A Gd_{Si} center in 3C-silicon carbide (space group F-43m) (charge -1, defect conc. 1E20 cm-3, w/o free-carrier scattering) was studied in r²SCAN + T-matrix and Boltzmann transport (remark: this method missed its lab check on dopants that give free carriers; the defect's scattering is probably a little low), where its drop in κ_lat at T = 300 K equals 66 % and its extra thermal resistivity at T = 300 K equals 3.9 m K/kW.